DFT (r2SCAN) gives CeCo4B4 [P42/nmc, tetragonal] a mean Bader basin volume (Ce) of 15.9 Å³, a mean Bader basin volume (Co) of 10.1 Å³ and a mean Bader basin volume (B) of 8.2 Å³.

DFT (r2SCAN) predicts that NaCu2CmF8 [I422, tetragonal] has a hole mass (in the ab plane) of 30 m_e and a hole mass (along c) of 21 m_e.